{"compound": "InGa3As4", "space_group": "Cc", "method": "SevenNet-0+D3(BJ) (machine-learned potential)", "relative energy vs. the Cm ordering with 42% heteroatomic pairs [meV/atom]": -2.170}
{"compound": "CaBi₂Pb intermetallic", "space_group": "P4/mmm", "system": "+0.5% [100] uniaxial strain", "method": "DFT-PBEsol", "density of states within about 0.2 eV of the Fermi energy [states/eV per atom]": 0.595, "mean carrier speed at the Fermi energy [10⁵ m/s]": 6.821, "strain energy per atom [meV/atom]": 0.014, "uniaxial stress (tension positive) [GPa]": 0.099}
{"compound": "cobalt zinc sulfide (CoZnS₂)", "space_group": "Cm", "method": "DFT-PBE", "E_form [eV per atom]": -0.43}
{"compound": "Li2CO3", "space_group": "C2/m", "method": "DFT-PBE", "conduction-band effective mass [m_0]": 1.68}
{"compound": "copper zinc tin sulfide", "space_group": "I4̄", "method": "DFT-PBE", "remark": "doubtful: the gap is so narrow that the bands may be crossed or inverted", "theoretical energy gap [eV]": 0.07}
{"compound": "zirconium orthogermanate", "space_group": "Cmmm", "method": "DFT-PBE", "remark": "doubtful: it includes the strain energy of another functional's geometry", "E_form [eV per atom]": -2.42}
{"compound": "Co₉Cu intermetallic", "space_group": "Amm2", "method": "EAM (force field)", "V/N [A^3/atom]": 11.2}
{"compound": "CdZn2O3", "space_group": "Cm", "system": "+2.25% uniaxial strain along [100], other dimensions held", "method": "HSE06@PBE", "theoretical energy gap [eV]": 1.70}